Simulation summary

crystal  space group  system  method  result
triclinic LiYbFeF6  P-1  -  r2SCAN+U  average Bader volume per Li atom 2.9 Å³; average Bader volume per Yb atom 12.9 Å³; average Bader volume per Fe atom 8.7 Å³; average Bader volume per F atom 14.4 Å³
monoclinic BaBiZnF7  P2_1/c  -  r²SCAN  Bi quadrupolar coupling constant CQ (absolute value) 97.7 MHz; highest ν_NQR(Bi) 15.8 MHz; EFG Vzz (Zn) -5.37 ×10²¹ V/m²; η of the EFG at Zn 0.59; Zn quadrupolar coupling constant CQ (absolute value) 15.8 MHz; highest ν_NQR(Zn) 4.48 MHz
Sr2InSn2  C2/m  119Sn Mössbauer spectrum  r²SCAN  average isomer shift relative to CaSnO3 or SnO2 2.10 mm/s
tetragonal MgGa  I4_1/a  -  r²SCAN  Ga quadrupolar coupling constant CQ (absolute value) 15.3 MHz; highest ν_NQR(Ga) 8.71 MHz
C7H5O2I  P21  -  r2SCAN+rVV10  energy separation ΔE to the next valence band 0.00 eV
C2H9N5O7  P-1  -  r2SCAN+rVV10  conduction-band effective mass 24° off the bc-plane normal 18 m_e; electron effective mass me* at 10° to [1−1−1] 36 m_e
K2CuH2F8  P21/c  -  r²SCAN  occupation n_3p per K atom 6.0; occupied K 3p band center relative to the valence band maximum -9.22 eV; occupation n_3d per Cu atom 8.5; occupied Cu 3d band center relative to the valence band maximum -4.06 eV; occupation n_1s per H atom 0.3; occupied H 1s band center relative to the valence band maximum -5.47 eV
La4BiSb3  I4/mmm  -  HSE06  computed energy band gap 0.00 eV